Simulation summary

Y$_3$NiGe$_2$ in Pnma, gap: HSE06, wavelength: 193, period: 100, width: 30, height: 150 / PBEsol, with independent particles / film's refractive index n at 193 nm 1.45 / film's extinction coefficient k at 193 nm 2.27
Sr$_3$MoN$_4$ in C2/c, gap: HSE06, wavelength: 193, period: 100, width: 30, height: 240 / r2SCAN with the gap of HSE06, with independent particles / film's refractive index n at 193 nm 2.25 / film's extinction coefficient k at 193 nm 1.26
Cu$_3$Au$_7$ in P4/mmm, gap: HSE06, wavelength: 193, period: 100, width: 30, height: 150 / PBEsol, with independent particles / film's refractive index n at 193 nm 1.64 / film's extinction coefficient k at 193 nm 1.45
Ni$_3$Se$_4$O$_{10}$Cl$_2$ in C2/m, gap: own, wavelength: 193, period: 100, width: 30, height: 150 / r2SCAN+U, with independent particles / film's refractive index n at 193 nm 2.02 / film's extinction coefficient k at 193 nm 0.85
cubic BAs in F$\bar{4}$3m, gap: G0W0, wavelength: 193, period: 100, width: 30, height: 150 / r2SCAN+U+rVV10 with the gap of G0W0 from r2SCAN, with independent particles / film's refractive index n at 193 nm 4.61 / film's extinction coefficient k at 193 nm 2.04
CsCl-type ScPt, gap: HSE06, wavelength: 193, period: 100, width: 30, height: 150 / r2SCAN, with independent particles / film's refractive index n at 193 nm 1.60 / film's extinction coefficient k at 193 nm 2.70
β-CoAl, gap: HSE06, wavelength: 193, period: 100, width: 30, height: 150 / r2SCAN, with independent particles / film's refractive index n at 193 nm 2.65 / film's extinction coefficient k at 193 nm 2.11
NiWO4 in P2/c, gap: G0W0, wavelength: 193, period: 100, width: 30, height: 150 / r2SCAN+U with the gap of VASP's G0W0 from r2SCAN, with independent particles / film's refractive index n at 193 nm 1.88 / film's extinction coefficient k at 193 nm 1.33
orthorhombic Rb$_2$MoO$_4$ in Pnma, gap: G0W0, wavelength: 193, period: 100, width: 30, height: 150 / r2SCAN+U with the gap of G0W0 from r2SCAN, with independent particles / film's refractive index n at 193 nm 1.99 / film's extinction coefficient k at 193 nm 0.00
AlGeSe in R$\bar{3}$m, gap: G0W0, wavelength: 193, period: 100, width: 30, height: 150 / r2SCAN with the gap of G0W0 from r2SCAN, with independent particles / film's refractive index n at 193 nm 2.10 / film's extinction coefficient k at 193 nm 2.70
MgGaAlS$_4$ in I$\bar{4}$, gap: HSE06, wavelength: 193, period: 100, width: 30, height: 200 / r2SCAN with the gap of HSE06, with independent particles / film's refractive index n at 193 nm 2.92 / film's extinction coefficient k at 193 nm 1.16
CuHg$_3$Se$_4$ in I$\bar{4}$2m, gap: HSE06, wavelength: 193, period: 100, width: 30, height: 150 / PBEsol, with independent particles / film's refractive index n at 193 nm 2.05 / film's extinction coefficient k at 193 nm 1.62
Sc$_2$C in P$\bar{3}$m1, gap: HSE06, wavelength: 193, period: 100, width: 30, height: 150 / r2SCAN, with independent particles / film's refractive index n at 193 nm 1.88 / film's extinction coefficient k at 193 nm 1.51
Ga3AlP4 in P-43m, gap: G0W0, wavelength: 193, period: 100, width: 30, height: 150 / r2SCAN+rVV10 with the gap of G0W0 from r2SCAN, with independent particles / film's refractive index n at 193 nm 2.20 / film's extinction coefficient k at 193 nm 2.94
Na$_3$TiSe$_3$ in C2/m, gap: own, wavelength: 193, period: 100, width: 30, height: 150 / r2SCAN+rVV10, with independent particles / film's refractive index n at 193 nm 1.88 / film's extinction coefficient k at 193 nm 1.27
orthorhombic ZnSiN2 in Pna21, gap: G0W0, wavelength: 193, period: 100, width: 30, height: 150 / r2SCAN with the gap of G0W0 from r2SCAN, with independent particles / film's refractive index n at 193 nm 2.63 / film's extinction coefficient k at 193 nm 0.16